MACE-MPA-0+D3(BJ) (machine-learned potential) gives In4Sb3P (P-43m) a bulk modulus of 48 GPa.

PBE+U gives cubic CsF3Mn (#221) (remark: not the ground state) a Poisson's ratio (Hill average) of 0.286, a longitudinal speed of sound in a polycrystal of 4.528 km/s, a transverse speed of sound in a polycrystal of 2.480 km/s and an elastic Debye temperature of 320.1 K.

optB88-vdW predicts that CsAu2Cl3 (Cmcm) (remark: doubtful) has a hole mass (harmonic mean over directions) of 1.603 m_e.

DFT (r2SCAN) predicts that a sheet of NbW3S8 (-1.2% uniaxial strain along a shortest lattice vector) has a work function of 5.9 eV.